With ωB97M-V/C-PCM//B3LYP-D4, we obtain for OH⁻-mediated Si–N bond breaking in the Si(NH2)2F-NH2 cluster model of silicon nitride in water (plus 3 explicit H2O, etchant conc. 1 M, proceeding associatively) (remark: this method missed its lab check) a ΔG_IM4 relative to the sum of the isolated reactants (adduct, T = 25 °C) of 1.8 kJ mol⁻¹ and a relative Gibbs energy of the post-reaction complex (25 °C, separated reactants as zero) of -37.0 kJ mol⁻¹.

With LC-ωPBE-D3(BJ)/SMD//B3LYP-D4, we obtain for HF2⁻-mediated Si–N bond breaking in the Si(NHSiH3)(NH2)2-NHSiH3 cluster model of silicon nitride in water (plus 3 explicit H2O, etchant conc. 1 M, proceeding associatively) (remark: this method missed its lab check) a ΔG_IM4 relative to the sum of the isolated reactants (adduct, T = 25 °C) of 14.2 kJ mol⁻¹, a Gibbs energy change from the separated reactants to the fifth intermediate (adduct) at 25 °C of 13.2 kJ mol⁻¹, a free energy of the Si–N bond-breaking transition state TS4 relative to the isolated reactants at 25 °C of 22.2 kJ mol⁻¹ and a relative Gibbs energy of the post-reaction complex (25 °C, separated reactants as zero) of -20.0 kJ mol⁻¹.

Calculations on aqueous Si-Sn scission with OH⁻ as the etching species (SiF3-SnH3 cluster for SiGeSn) (plus 3 explicit H2O, etchant conc. 1 M, proceeding associatively) with LC-ωPBE-D3(BJ)/SMD//B3LYP-D4 (remark: this method missed its lab check) yield a Gibbs energy of the fourth intermediate relative to the separated reactants (with the bond broken and a new group on the center, 25 °C) of -42.5 kJ/mol, a Gibbs free energy of TS5 (H transfer) relative to the separated reactants at 25 °C of -48.5 kJ mol⁻¹ and a relative Gibbs energy of the post-reaction complex (25 °C, separated reactants as zero) of -156.4 kJ mol⁻¹.

Calculations on H2SO4-assisted hydrolysis of the Si–N bond in the silicon nitride cluster model Si(NH2)2F-NHSiH3 in aqueous solution (3 additional explicit water molecules, 1 M preassociated etchant, associative pathway) with LC-ωPBE-D3(BJ)/SMD//B3LYP-D4 (remark: this method missed its lab check) yield a ΔG_IM4 relative to the sum of the isolated reactants (adduct, T = 25 °C) of -73.6 kJ mol⁻¹, a G_rel of the fifth TS (2 H transfers) at 25 °C, referenced to the free reactants of -63.2 kJ mol⁻¹, a Gibbs energy change from the separated reactants to the fifth intermediate (adduct) at 25 °C of -120.6 kJ mol⁻¹, a relative free energy of TS6 (Si-O scission, 25 °C, isolated reactants = 0) of -49.6 kJ mol⁻¹, a relative free energy ΔG of the adduct intermediate Int6 at 25 °C with the separated reactants taken as zero of -61.7 kJ mol⁻¹ and a Gibbs energy of the seventh transition state relative to the separated reactants (Si-O forms, 25 °C) of -46.6 kJ/mol.

With LC-ωPBE-D3(BJ)/SMD//B3LYP-D4, we obtain for the Si-N cleavage reaction in the SiN_x wet etch by aqueous NH3 (model cluster Si(NH2)2F-NHSiH3) (plus 3 explicit H2O, etchant conc. 1 M, proceeding associatively) (remark: this method missed its lab check) a ΔG_IM4 relative to the sum of the isolated reactants (adduct, T = 25 °C) of 61.7 kJ mol⁻¹, a Gibbs free energy of TS5 (H transfer) relative to the separated reactants at 25 °C of 62.1 kJ mol⁻¹, a Gibbs energy change from the separated reactants to the fifth intermediate (adduct) at 25 °C of 61.5 kJ mol⁻¹, a relative free energy of TS6 (Si-N scission, 25 °C, isolated reactants = 0) of 73.5 kJ mol⁻¹ and a relative Gibbs energy of the post-reaction complex (25 °C, separated reactants as zero) of 4.9 kJ mol⁻¹.

With ωB97M-V/SMD//B3LYP-D4, we obtain for the aqueous In–P oxidation reaction between H2O2 and the In(OH)2(H2O)–PH2 molecular cluster model of InP (3 extra explicit H2O, [etchant] = 1 M, multistep oxidation pathway) (remark: this method missed its lab check; includes the metal's uptake of water; the metal may hold too few waters) a Gibbs energy of the fourth intermediate relative to the separated reactants (with the bond whole and a new group other than water on the metal after the oxidant has split, 25 °C) of -326.2 kJ/mol, a G_rel of the fifth TS (2 H transfers) at 25 °C, referenced to the free reactants of -289.9 kJ mol⁻¹, a Gibbs energy of the fifth intermediate relative to the separated reactants (with the bond whole and a new group other than water on the metal after the oxidant has split, 25 °C) of -298.1 kJ/mol, a relative free energy of TS6 (In-P scission, 25 °C, isolated reactants = 0) of -275.4 kJ mol⁻¹ and a relative Gibbs energy of the post-reaction complex (25 °C, separated reactants as zero) of -343.8 kJ mol⁻¹.

With ωB97M-V/C-PCM//B3LYP-D4, we obtain for the aqueous cleavage of the Si-O bond of SiF2-O in the ring SiF2O(SiH2O)3 (a cluster model of SiO2) by HF (plus 3 explicit H2O, etchant conc. 1 M, proceeding associatively) (remark: this method missed its lab check) a ΔG_IM4 relative to the sum of the isolated reactants (adduct, T = 25 °C) of 35.8 kJ mol⁻¹, a free energy of the Si–O bond-breaking transition state TS4 relative to the isolated reactants at 25 °C of 45.7 kJ mol⁻¹ and a relative Gibbs energy of the post-reaction complex (25 °C, separated reactants as zero) of 42.4 kJ mol⁻¹.

Calculations on the Si-N cleavage reaction in the SiN_x wet etch by aqueous HF (model cluster Si(NH2)2F-NHSiH3) (plus 2 explicit H2O, etchant conc. 1 M, proceeding associatively) with r2SCAN-D4/SMD//B3LYP-D4 (remark: this method missed its lab check) yield a ΔG_IM4 relative to the sum of the isolated reactants (adduct, T = 25 °C) of -53.6 kJ mol⁻¹ and a relative Gibbs energy of the post-reaction complex (25 °C, separated reactants as zero) of -114.3 kJ mol⁻¹.

Calculations on hydrolysis of SiF3–OSiH3 (a cluster mimicking SiO2) at the Si–O bond promoted by NH3(aq) (plus 3 explicit H2O, etchant conc. 1 M, proceeding associatively) with ωB97M-V/SMD//B3LYP-D4 (remark: this method missed its lab check) yield a ΔG_IM4 relative to the sum of the isolated reactants (adduct, T = 25 °C) of 3.6 kJ mol⁻¹ and a relative Gibbs energy of the post-reaction complex (25 °C, separated reactants as zero) of -30.9 kJ mol⁻¹.